Crystal	Symmetry	Functional	Energy of formation [eV per atom]
Zr4MnFe3	P4/mmm	DFT-r2SCAN	-0.02
Ba3Ag9Ga2	Immm	DFT-r2SCAN	-0.18
PrSb5O12	R-3m	DFT-r2SCAN	-1.86
Rh2VSi	Cmcm	DFT-r2SCAN	-0.69
Y2PtZn	Fm-3m	DFT-r2SCAN	-0.84
Ba3V4(PO4)6	P2_1	r²SCAN+U	-2.82
Cs4Ru2OCl10	Pbca	r²SCAN+rVV10	-1.64
C7H7N13O7	P-1	r²SCAN+rVV10	-0.12
SrCaPdSi3	Fmmm	DFT-r2SCAN	-0.70
CrAl5	P6322	DFT-r2SCAN	-0.09
Rb2ScPuO6	Fm-3m	DFT-r2SCAN	-2.66
NiRh4In5	P4/mmm	DFT-r2SCAN	-0.43
VPd5Au2	Pbam	DFT-r2SCAN	-0.19
Pd5Ag5Au2	C2/m	DFT-r2SCAN	-0.10
CsMnAmSe3	Cmcm	r²SCAN+rVV10	-1.51
BaIr2Al5	Immm	DFT-r2SCAN	-0.74
Ba2Au4ZnSi3	P-4m2	DFT-r2SCAN	-0.51
ordered BaTe0.5Se2.5	Cm	r²SCAN+rVV10	-1.23
Zn2SnF6	P-31m	DFT-r2SCAN	-2.48
NH4VBP2O8(OH)	P2_1/c	r²SCAN+U	-1.93
C12H11Br2CuN3	P21	r²SCAN+rVV10	-0.02
Cs2RhOCl5	Cmcm	r²SCAN+rVV10	-1.46
C10H8BrNO2	P-1	r²SCAN+rVV10	-0.21
Sc2CrC2	C2/m	DFT-r2SCAN	-0.44